Computed values

Crystal & Symmetry & System & Method & Remark & Result \\
\hline
MgCuAl2 & - & (001)-oriented film, thickness of about 11 Å, with substitution of the outermost Al by Tl & GGA-PBEsol & - & average distance from each atom to its closest neighbor 2.598 angstrom; vertical distance between the top and bottom atoms 10.84 angstrom; distance from a substituted site to the nearest host atom in the film 2.862 angstrom \\
PtS2 & P-3m1 & sheet, 2 layers & PBE+D3(BJ) & - & average distance from each atom to its closest neighbor 2.388 angstrom; vertical distance between the top and bottom atoms 7.252 angstrom; mean layer spacing 4.791 angstrom \\
Ga4AlSb5 & R3m, rhombohedral & (11-20)-oriented surface, thickness t = 4.4 Å & GGA-PBE & - & average distance from each atom to its closest neighbor 2.646 angstrom; vertical distance between the film's topmost and bottommost nuclei 2.807 angstrom; shortest interatomic distance d_min 2.642 angstrom \\
TiNbC2 & R-3m, rhombohedral & (10-10)-oriented surface, thickness t = 4.5 Å & GGA-PBE & - & average distance from each atom to its closest neighbor 2.029 angstrom; vertical distance between the film's topmost and bottommost nuclei 3.421 angstrom; shortest interatomic distance d_min 1.999 angstrom \\
Pb2TeS & P4/mmm, tetragonal & (110)-oriented surface, thickness t = 12.6 Å & GGA-PBEsol & - & average distance from each atom to its closest neighbor 2.882 angstrom; vertical distance between the film's topmost and bottommost nuclei 9.979 angstrom; shortest interatomic distance d_min 2.684 angstrom \\
ScAlN2 & R-3m, rhombohedral & (10-10)-oriented surface, thickness t = 3.5 Å & GGA-PBEsol & - & average distance from each atom to its closest neighbor 1.945 angstrom; vertical distance between the film's topmost and bottommost nuclei 2.308 angstrom; shortest interatomic distance d_min 1.877 angstrom \\
pyrite-type PtP2 & Pa-3 & (001) surface, 8.6 Å film & GGA-PBEsol & - & average distance from each atom to its closest neighbor 2.240 angstrom; vertical distance between the film's topmost and bottommost nuclei 6.768 angstrom; shortest interatomic distance d_min 2.187 angstrom \\
tetragonal palladium(II) fluoride & - & (100)-oriented surface, thickness t = 4.8 Å & GGA-PBEsol & - & average distance from each atom to its closest neighbor 2.100 angstrom; vertical distance between the film's topmost and bottommost nuclei 4.287 angstrom; shortest interatomic distance d_min 2.084 angstrom \\
europium digermanide & P6/mmm, hexagonal & (11-20)-oriented surface, thickness t = 11.0 Å & GGA-PBE & - & average distance from each atom to its closest neighbor 2.750 angstrom; vertical distance between the film's topmost and bottommost nuclei 8.737 angstrom; shortest interatomic distance d_min 2.497 angstrom \\
FeB-type hafnium monosilicide & - & (100)-oriented surface, thickness t = 13.7 Å & GGA-PBEsol & - & average distance from each atom to its closest neighbor 2.545 angstrom; vertical distance between the film's topmost and bottommost nuclei 12.03 angstrom; shortest interatomic distance d_min 2.417 angstrom \\
MgCd2ZnS2O2 & Amm2, orthorhombic & (110)-oriented surface, thickness t = 5.2 Å & GGA-PBE & - & average distance from each atom to its closest neighbor 2.088 angstrom; vertical distance between the film's topmost and bottommost nuclei 4.258 angstrom; shortest interatomic distance d_min 1.883 angstrom \\
tantala & Cmmm, orthorhombic & (110)-oriented surface, thickness t = 11.0 Å & DFT-LDA & - & average distance from each atom to its closest neighbor 1.899 angstrom; vertical distance between the film's topmost and bottommost nuclei 9.516 angstrom; shortest interatomic distance d_min 1.833 angstrom \\
alpha-quartz germania & - & (0001)-oriented surface, thickness t = 7.5 Å & DFT-LDA & - & average distance from each atom to its closest neighbor 1.761 angstrom; vertical distance between the film's topmost and bottommost nuclei 5.514 angstrom; shortest interatomic distance d_min 1.733 angstrom \\
GeBi2Te4 & R-3m & sheet, 2 layers & rev-vdW-DF2 & - & average distance from each atom to its closest neighbor 3.037 angstrom; vertical distance between the top and bottom atoms 25.00 angstrom; mean layer spacing 13.97 angstrom \\
ScSb3Te6 & - & sheet & GGA-PBE & - & average distance from each atom to its closest neighbor 2.986 angstrom; vertical distance between the top and bottom atoms 7.542 angstrom; unit cell dimension a 8.546 angstrom; mean nearest-neighbour (NN) distance of scandium for a coordination number of 6 2.990 angstrom; mean nearest-neighbour (NN) distance of antimony for a coordination number of 6 3.095 angstrom \\
Au2S3 & Fdd2 & (010) surface, 3.6 Å film & GGA-PBE & - & average distance from each atom to its closest neighbor 2.318 angstrom; vertical distance between the film's topmost and bottommost nuclei 2.977 angstrom; shortest interatomic distance d_min 2.293 angstrom \\
Bi4PO4Cl & C2/m, monoclinic & (010)-oriented surface, thickness t = 5.7 Å & GGA-PBEsol & - & average distance from each atom to its closest neighbor 2.313 angstrom; vertical distance between the film's topmost and bottommost nuclei 4.151 angstrom; shortest interatomic distance d_min 2.109 angstrom \\
ScZr2C3 & I4/mmm & (001) surface, 20.8 Å film & DFT-LDA & - & average distance from each atom to its closest neighbor 2.279 angstrom; vertical distance between the film's topmost and bottommost nuclei 18.40 angstrom; shortest interatomic distance d_min 2.217 angstrom \\
Ti2HfCN2 & P-3m1, trigonal & (10-10)-oriented surface, thickness t = 10.6 Å & DFT-LDA & - & average distance from each atom to its closest neighbor 2.042 angstrom; vertical distance between the film's topmost and bottommost nuclei 9.354 angstrom; shortest interatomic distance d_min 1.940 angstrom \\
Hf2Ta2S4Te3Se & - & 2D sheet & GGA-PBE & - & average distance from each atom to its closest neighbor 2.593 angstrom; vertical distance between the top and bottom atoms 3.845 angstrom; unit cell dimension a 7.214 angstrom; lattice parameter b 12.58 angstrom; mean nearest-neighbour (NN) distance of selenium for a coordination number of 3 2.632 angstrom; mean nearest-neighbour (NN) distance of tellurium for a coordination number of 3 2.846 angstrom \\
HgZnS2 & P3m1 & (11-20) surface, 6.0 Å film & GGA-PBE & - & average distance from each atom to its closest neighbor 2.352 angstrom; vertical distance between the film's topmost and bottommost nuclei 4.491 angstrom; shortest interatomic distance d_min 2.272 angstrom \\
NiCu5 & C2/m, monoclinic & (010)-oriented surface, thickness t = 3.8 Å & GGA-PBEsol & - & average distance from each atom to its closest neighbor 2.424 angstrom; vertical distance between the film's topmost and bottommost nuclei 2.398 angstrom; shortest interatomic distance d_min 2.398 angstrom \\
L12 Ni3Fe & Pm-3m, cubic & (111)-oriented surface, thickness t = 4.1 Å & GGA-PBE & - & average distance from each atom to its closest neighbor 2.421 angstrom; vertical distance between the film's topmost and bottommost nuclei 1.985 angstrom; shortest interatomic distance d_min 2.421 angstrom \\
Ga6TeS2Se3 & - & 2D sheet & GGA-PBE & - & average distance from each atom to its closest neighbor 2.462 angstrom; vertical distance between the top and bottom atoms 5.072 angstrom; unit cell dimension a 6.595 angstrom; mean nearest-neighbour (NN) distance of tellurium for a coordination number of 3 2.681 angstrom; mean nearest-neighbour (NN) distance of sulfur for a coordination number of 3 2.389 angstrom \\
CdZrS3 & R-3c, rhombohedral & - & GGA-PBEsol & doubtful & average distance from each atom to its closest neighbor 2.488 angstrom \\
NiFe & - & (101)-oriented film, thickness of about 8 Å, with substitution of the outermost Fe by Ru & GGA-PBE & - & average distance from each atom to its closest neighbor 2.508 angstrom; vertical distance between the top and bottom atoms 6.253 angstrom; distance from a substituted site to the nearest host atom in the film 2.513 angstrom \\
beta-silicon nitride & - & (0001)-oriented surface, thickness t = 5.8 Å & GGA-PBEsol & - & average distance from each atom to its closest neighbor 1.670 angstrom; vertical distance between the film's topmost and bottommost nuclei 4.860 angstrom; shortest interatomic distance d_min 1.619 angstrom \\
HfZrCN & Pmn21, orthorhombic & (100)-oriented surface, thickness t = 6.4 Å & GGA-PBE & - & average distance from each atom to its closest neighbor 2.139 angstrom; vertical distance between the film's topmost and bottommost nuclei 4.789 angstrom; shortest interatomic distance d_min 2.057 angstrom \\
BiSb3Te6 & Cm & sheet, 1 layer & PBE+D3(BJ) & - & average distance from each atom to its closest neighbor 3.020 angstrom; vertical distance between the top and bottom atoms 7.476 angstrom; unit cell dimension a 4.261 angstrom; lattice parameter b 7.396 angstrom \\
TaWMo & Fmm2 & (010) surface, 11.5 Å film & GGA-PBE & - & average distance from each atom to its closest neighbor 2.733 angstrom; vertical distance between the film's topmost and bottommost nuclei 9.272 angstrom; shortest interatomic distance d_min 2.692 angstrom \\
TaInSe2 & P-6m2 & (11-20) surface, 5.1 Å film & GGA-PBEsol & - & average distance from each atom to its closest neighbor 2.643 angstrom; vertical distance between the film's topmost and bottommost nuclei 3.822 angstrom; shortest interatomic distance d_min 2.494 angstrom \\
LuThAl6 & P-6m2, hexagonal & (11-20)-oriented surface, thickness t = 15.7 Å & r²SCAN & - & average distance from each atom to its closest neighbor 2.800 angstrom; vertical distance between the film's topmost and bottommost nuclei 15.45 angstrom; shortest interatomic distance d_min 2.662 angstrom \\